{"formula": "ZrO2 (amorphous)", "case": "reaction Zr-O + H2 → Zr-H + H-O of one molecule with one Zr-O bond, for one 2.07 Å Zr–O bond chosen for its low-energy transition state, attacked Zr coordinated by 6 O, leaving O by 3 Zr, Zr–O–Zr angles 126° and 129° to that bond", "xc": "r²SCAN+rVV10", "remark": "this method missed its lab check on reaction energies; a learned potential made the glass; other bonds change too; the search is unsure in glasses with a metal; the attacked bond doesn't fully break", "ΔE_r with respect to the isolated gas molecule and the empty glass host (exothermic if < 0) [eV]": 0.54}
{"formula": "the reaction CH2NCH2* → CH2NCH* + H* on Si-terminated tetragonal WSi2(112)", "xc": "RPBE//rev-vdW-DF2", "remark": "not checked against measurements", "reaction energy at infinite separation of the adsorbed species [eV]": 0.29}